Q: What does ωB97M-V//ωB97X-D3(BJ) give for gaseous Au(NH3) (name: amminegold)?
A: The energy change on structural relaxation of the cation after vertical ionization is -0.24 eV and the change in anion energy upon optimization from the neutral structure to loosely bound fragments is -1.14 eV.

Q: What does ωB97M-V//ωB97X-D3(BJ) give for gaseous SiH(NH2) (name: amidohydridosilicon)?
A: The energy change on structural relaxation of the cation after vertical ionization is -0.36 eV.

Task: estimate the ωB97M-V//ωB97X-D3(BJ) result for gaseous AsH2(vinyl) (name: vinylarsine).
Answer: energy change on structural relaxation of the cation after vertical ionization -0.89 eV

Q: What does ωB97M-V//ωB97X-D3(BJ) give for gaseous TiF3Cl (name: chlorotrifluorotitanium)?
A: The energy change on structural relaxation of the cation after vertical ionization is -0.64 eV and the E(anion//anion) − E(anion//neutral) is -0.83 eV.

Task: estimate the ωB97M-V//ωB97X-D3(BJ) result for gaseous PtO3 (name: platinum trioxide) (remark: spin-contaminated).
Answer: energy change on structural relaxation of the cation after vertical ionization -0.05 eV

Task: estimate the ωB97M-V//ωB97X-D3(BJ) result for gaseous MgH(tBu) (name: (tert-butyl)hydridomagnesium).
Answer: energy change on structural relaxation of the cation after vertical ionization -0.66 eV

Q: What does ωB97M-V//ωB97X-D3(BJ) give for gaseous BCl2(NEt2) (name: dichloro(diethylamino)borane)?
A: The energy change on structural relaxation of the cation after vertical ionization is -0.38 eV.

Q: What does ωB97M-V//ωB97X-D3(BJ) give for gaseous In(SH) (name: (sulfanyl)indium)?
A: The energy change on structural relaxation of the cation after vertical ionization is 0.00 eV and the E(anion//anion) − E(anion//neutral) is -0.08 eV.

Q: What does ωB97M-V//ωB97X-D3(BJ) give for gaseous IrO2H2 (name: dihydridodioxoiridium)?
A: The energy change on structural relaxation of the cation after vertical ionization is -0.43 eV.

Q: What does ωB97M-V//ωB97X-D3(BJ) give for gaseous S(OMe)2 (name: dimethoxosulfur)?
A: The energy change on structural relaxation of the cation after vertical ionization is -0.60 eV.

Q: What does ωB97M-V//ωB97X-D3(BJ) give for gaseous IrCl2(NH2) (name: amidodichloroiridium)?
A: The energy change on structural relaxation of the cation after vertical ionization is -0.13 eV and the E(anion//anion) − E(anion//neutral) is -0.88 eV.

Q: What does ωB97M-V//ωB97X-D3(BJ) give for gaseous MoCl5(NHMe) (name: pentachloro(methylamido)molybdenum) (remark: the ion is at best metastable)?
A: The energy change on structural relaxation of the cation after vertical ionization is -1.06 eV.

Task: estimate the ωB97M-V//ωB97X-D3(BJ) result for gaseous VF3 (name: vanadium trifluoride).
Answer: energy change on structural relaxation of the cation after vertical ionization -0.49 eV and E(anion//anion) − E(anion//neutral) -0.49 eV

Task: estimate the ωB97M-V//ωB97X-D3(BJ) result for gaseous ZnEtF (name: ethylfluorozinc).
Answer: energy change on structural relaxation of the cation after vertical ionization -0.63 eV

Q: What does ωB97M-V//ωB97X-D3(BJ) give for gaseous TaH2 (name: tantalum dihydride) (remark: a ground state's spin is unsure)?
A: The energy change on structural relaxation of the cation after vertical ionization is -0.16 eV.

Task: estimate the ωB97M-V//ωB97X-D3(BJ) result for gaseous Nb(SH)4 (name: tetrakis(sulfanyl)niobium).
Answer: energy change on structural relaxation of the cation after vertical ionization -0.46 eV